PBEsol run on BaScPd2Ga2 (P-3m1) finished: density of states within about 0.2 eV of the Fermi energy = 0.720 states/eV per atom, shear modulus (VRH average) = 17.38 GPa, modulus of elasticity (Hill average) = 48.10 GPa, second-order elastic constant C11 = 127.3 GPa, second-order elastic constant C12 = 75.28 GPa, second-order elastic constant C13 = 41.92 GPa
SCAN run on trigonal HfNb3C2N2 (P3m1) finished: density of states within about 0.2 eV of the Fermi energy = 0.386 states/eV per atom
PBEsol run on gamma-TiAl (P4/mmm), +3.6% shear strain between [001] and [110] finished: density of states within about 0.2 eV of the Fermi energy = 0.926 states/eV per atom, average electron speed at the Fermi level = 3.615 10⁵ m/s, E(ε) − E(0) = 7.715 meV atom⁻¹, σ_shear = 4.345 GPa
EV93 run on tetragonal Na2Fe2OS2 (I4/mmm) finished: density of states within about 0.2 eV of the Fermi energy = 0.426 states/eV per atom, spin polarization near the Fermi level = -67.60 %, maximum spin magnetic moment on a single atom = 3.487 Bohr magnetons